## AlP [F-43m], shifted antiphase boundary on (110), after sliding sideways from the ideal structure
r²SCAN results
excess volume per unit fault area, ΔV/A: 0.273 Å

## zinc metal [No. 194], (10-12) coherent twin boundary
r²SCAN results
remark: rough
excess volume per unit fault area, ΔV/A: -0.07 Å